We ran DFT (PBEsol) on Zr₂Si₂TeSe (space group P4mm) and found that its volume per atom is 20 Å³ per atom.